First-principles data

Si5C in I-4m2 was studied in PBEsol, where its average DOS within approximately ±0.2 eV of the Fermi level equals 0.066 states/eV per atom.
tetragonal Ba4F4BrClI2 in I4mm was studied in PBE (remark: doubtful: it includes the strain energy of another functional's geometry), where its ΔH_mix relative to Ba2F2BrI (P4mm) and Ba2F2ClI (P4mm) equals 0.854 meV/atom.
The (11-20) surface plane of rhombohedral KYS2 in R-3m (d_slab = 4.1 Å) was studied in SCAN, where its conduction band minimum below the vacuum level equals 2.1 eV.
Within PBE+D3(BJ), the neutral point defect Pt_Ti in trigonal HfTiPtSe6 in P3m1 (relative to the pure elements, supercell of 36 atoms) is found to have an E_form of 2.7 eV.
The point defect Zn_Al (site 1 of 2) in D022 TaAl3 in I4/mmm (x_Zn = 2.08%) was studied in PBEsol, where its a-axis length equals 3.829 Å, its c-axis length equals 8.506 Å, its average nearest-neighbor distance at the 12-coordinate dopant site equals 2.802 Å and its ΔV_atom/V_atom equals -0.042 %.
orthorhombic Li2In2Ta3NbN8 in C222 was studied in PBEsol, where its ΔH_mix relative to LiInTa2N4 (I-4m2) and LiInNb2N4 (I-4m2) equals -8.084 meV/atom.
Within r²SCAN, the (110) surface of TiNbRu2 in P4/mmm (6.6 Å film) is found to have a calculated energy gap of 0.0 eV.
The (001) surface plane of monoclinic GeSiO4 in P2_1 (d_slab = 7.1 Å) was studied in PET-MAD-S 1.6 (machine-learned potential), where its surface energy σ equals 1.7 J m-2.
Within PBE+D3(BJ), the (100) surface plane of orthorhombic Zn3O2S in Imm2 (d_slab = 6.9 Å) is found to have an IP of 6.0 eV.
Within PBE, Ga substituting for Si (site 2 of 2) in ScSi2TaO8 in I-4m2 (1 in 6) (remark: doubtful: the moment doesn't fit the electron count, so bands are partly filled on this k-mesh) is found to have a total spin magnetic moment of the cell of 0.781 μ_B and a highest spin moment of any atom of 0.103 μ_B.
In2Ga4PSb3As2 in Pm was studied in PBE, where its average distance from As to its 4 nearest neighbors equals 2.595 Å and its average distance from Sb to its 4 nearest neighbors equals 2.711 Å.
Within PBE+D3(BJ), the neutral point defect H_i in monoclinic Mo4S5Se3 in Pm (24 atoms/cell) is found to have a greatest distance moved by any host atom of 0.062 Å.